First-principles data

According to r²SCAN on HSE06 geometries, Cd on C's site in C (Fd-3m) (charge -1, spin 1/2, about C3v symmetry, nucleus: Cd with 12 C at 1.90 to 2.60 Å, part of the defect, 1.94 Å from the atom with the most spin) (remark: the isotropic part lacks core polarization) has an isotropic hyperfine parameter a(¹¹¹Cd) of 310 MHz and an axial hyperfine parameter b of ¹¹¹Cd (defined by A∥ = a + 2b) of -155 MHz.